First-principles data

Ge31Si in I-43m by DFT (r2SCAN) → V/N 22.7 Å³ per atom
Ga2ZnNi in P42/mnm by DFT (r2SCAN) → V/N 15.1 Å³ per atom